Computed values

SiO2 layer on Si0.5Ge0.5(001) strained to match silicon in-plane, Si dangling bond (backed by two Si and one Ge, a model of the Pb1 centre) near the interface, 1.0 Å into the Si0.5Ge0.5 from interface 1, total charge 0, reaction: Si• + HF → Si-F + H / HISS (remark: one path at one site in one model; the released atom ends up bonded, not free; not checked against measurements) / IS energy referenced to the separated reactants, neutral dangling bond and gas-phase HF -0.14 eV / EFS relative to neutral DB + HF(g) 0.17 eV